ZrTiTa10 (C2/m) / EAM (force field) / transverse speed of sound in a polycrystal 2.081 km/s / elastic Debye temperature 263.9 K
In2Sc4Y2PN (I4/mmm) / HISS / transverse speed of sound in a polycrystal 3.599 km/s / elastic Debye temperature 424.0 K
indium titanate (In2TiO5) (Cmcm) / DFT (PBEsol) / transverse speed of sound in a polycrystal 3.031 km/s / elastic Debye temperature 428.5 K
BaMgO2 (Cmcm) / DFT (PBEsol) / transverse speed of sound in a polycrystal 2.813 km/s / elastic Debye temperature 376.0 K
CsSiH3 (P2_1/m) / DFT (r2SCAN) / transverse speed of sound in a polycrystal 1.470 km/s / elastic Debye temperature 176.0 K
Ga3Co6NbTa2 (Immm) / MACE-MPA-0 (machine-learned potential) / transverse speed of sound in a polycrystal 2.300 km/s / elastic Debye temperature 328.7 K
TiGeO4 (I-4m2) / DFT (r2SCAN) / transverse speed of sound in a polycrystal 4.123 km/s / elastic Debye temperature 618.2 K
NiSc2As (Amm2) / DFT (PBEsol) / transverse speed of sound in a polycrystal 3.452 km/s / elastic Debye temperature 442.6 K